monoclinic CoFe₅ (P2/m) was studied in r2SCAN, where its mean Bader atomic volume of iron equals 11.5 Å^3 and its mean Bader atomic volume of cobalt equals 11.8 Å^3.

Within r²SCAN+rVV10, monoclinic InNa₂PuTe₄ (P2/m) is found to have a mean Bader atomic volume of sodium of 10.2 Å^3, a mean Bader atomic volume of indium of 20.4 Å^3, a mean Bader atomic volume of plutonium of 22.9 Å^3 and a mean Bader atomic volume of tellurium of 46.5 Å^3.

Within r2SCAN, tetragonal Ir₂Si₂U (I4/mmm) is found to have a mean Bader atomic volume of uranium of 19.4 Å^3, a mean Bader atomic volume of iridium of 20.1 Å^3 and a mean Bader atomic volume of silicon of 11.5 Å^3.

Within r2SCAN, orthorhombic ErGeRu (Pnma) is found to have a mean Bader atomic volume of erbium of 15.4 Å^3, a mean Bader atomic volume of ruthenium of 20.8 Å^3 and a mean Bader atomic volume of germanium of 18.3 Å^3.